formula	symmetry	case	functional	remark	result
Nb1 P1	I41md	suspended (112)-oriented film, 0.66 nm in thickness,, asymmetric slab of 6 atomic layers, ordered N adlayer of 3.4 atoms/nm² on the Nb-terminated top surface, T = 300 K, transport along [1-10]	PBEsol on rescaled r2SCAN geometries	not checked against measurements; functionals differ widely on its moments; very sensitive to the Fermi level	ballistic conductance per unit width G/W 2.10 G₀/nm; ballistic electrical conductance divided by cross-section area 0.250 ×10¹⁵ S/m²; ballistic conductance per unit area relative to bulk 3.48; σ/σ_bulk (same constant τ) 1.22; ballistic conductance relative to the clean film along the same crystal direction 0.452
TaC	Fm-3m	free-standing 0.89 nm thick (100) film, 4 atomic layers, 300 K, current along [001]	PBEsol + non-self-consistent spin-orbit coupling on rescaled r2SCAN geometries	not checked against measurements	ballistic conductance per unit width G/W 10.4 G₀/nm; ballistic electrical conductance divided by cross-section area 0.906 ×10¹⁵ S/m²; ballistic conductance per unit area relative to bulk 0.956; σ/σ_bulk (same constant τ) 0.783
Al2 Pt1	Fm-3m	suspended (110)-oriented film, 0.42 nm in thickness,, 2-monolayer film, J ∥ [1-10], 300 K	RPBE on rescaled r2SCAN geometries	not checked against measurements	ballistic conductance per unit width G/W 5.40 G₀/nm; ballistic electrical conductance divided by cross-section area 0.990 ×10¹⁵ S/m²; ballistic conductance per unit area relative to bulk 1.14; σ/σ_bulk (same constant τ) 0.773
Re	P63/mmc	suspended (10-11)-oriented film, 0.63 nm in thickness,, 6 atomic layers thick, both Re surface layers 0.35 Å above the subsurface layer as cut, current in the [1-210] direction at 300 K	RPBE on rescaled r2SCAN geometries	not checked against measurements	ballistic conductance per unit width G/W 11.6 G₀/nm; ballistic electrical conductance divided by cross-section area 1.41 ×10¹⁵ S/m²; ballistic conductance per unit area relative to bulk 1.28; σ/σ_bulk (same constant τ) 1.05
Al2Sc	Fd-3m	free-standing 2.4 nm thick (111) film, 21 atomic layers, both faces Al-terminated and cut 1.64 Å above the next Sc layer, 300 K, current along [1-21]	RPBE on rescaled r2SCAN geometries	not checked against measurements	ballistic conductance per width G/W at -0.2 eV relative to the Fermi level 15.0 G₀/nm; ballistic conductance per width G/W at -0.1 eV relative to the Fermi level 14.9 G₀/nm; ballistic conductance per width G/W at +0.1 eV relative to the Fermi level 10.6 G₀/nm; ballistic conductance per width G/W at +0.2 eV relative to the Fermi level 10.4 G₀/nm
Al2 Cu1	I4/mcm	suspended (101)-oriented film, 1.12 nm in thickness,, 18 atomic planes, both sides ending in Al 0.34 Å above the adjacent Cu plane as cut, ordered F overlayer adsorbed on the upper side at 4.3 atoms nm⁻², current in the [010] direction at 300 K	r2SCAN	not checked against measurements	ballistic conductance per unit width G/W 7.02 G₀/nm; ballistic electrical conductance divided by cross-section area 0.484 ×10¹⁵ S/m²; ballistic conductance per unit area relative to bulk 0.521; σ/σ_bulk (same constant τ) 0.316
NiSi	Pnma	free-standing 1.11 nm thick (001) film, 16 atomic layers, both faces Si-terminated and cut 0.59 Å above the next Ni layer, with 5.9 O atoms/nm² adsorbed in an ordered layer on the top face, 300 K, current along [100]	r2SCAN	not checked against measurements	ballistic conductance per unit width G/W 7.06 G₀/nm; ballistic electrical conductance divided by cross-section area 0.491 ×10¹⁵ S/m²; ballistic conductance per unit area relative to bulk 0.759; σ/σ_bulk (same constant τ) 0.497; ballistic conductance relative to the clean film along the same crystal direction 1.08
Si1 Ta2	I4/mcm	suspended (110)-oriented film, 0.29 nm in thickness,, [1-1-1] transport at 300 K, 3 atomic layers, two Ta-terminated surfaces with an as-cut outer Ta–Si interlayer distance of 0.75 Å	RPBE on rescaled r2SCAN geometries	not checked against measurements; the relaxation wasn't fully converged; functionals differ widely on its moments; another spin state competes	ballistic conductance per unit width G/W 4.15 G₀/nm; ballistic electrical conductance divided by cross-section area 1.09 ×10¹⁵ S/m²; ballistic conductance per unit area relative to bulk 2.47; σ/σ_bulk (same constant τ) 2.57; percentage of ballistic conductance carried by majority-spin electrons 42 %